Calculated properties

Q: What does GGA-PBEsol give for LaScO3 perovskite ((111) film at +2% biaxial strain, space group P21/c) (remark: not checked against measurements)?
A: The strain energy referenced to the fully relaxed, stress-free cell is 35.8 meV per formula unit and the average in-plane stress σ_avg (> 0 for tension) is 4.6 GPa.

Task: estimate the GGA-PBEsol result for anatase TiO2 ((101) film at +3% biaxial strain, space group C2/m) (remark: not checked against measurements).
Answer: strain energy referenced to the fully relaxed, stress-free cell 50.7 meV per formula unit and average in-plane stress σ_avg (> 0 for tension) 7.6 GPa

Q: What does LDA give for perovskite (SrTiO3)_4 containing 3 substitutional Ba at Sr positions (lowest arrangement found, (111) film at +2% biaxial strain, space group Pm) (remark: not checked against measurements; for one orientation of the dopants)?
A: The strain energy referenced to the fully relaxed, stress-free cell is 49.0 meV per formula unit and the average in-plane stress σ_avg (> 0 for tension) is 6.2 GPa.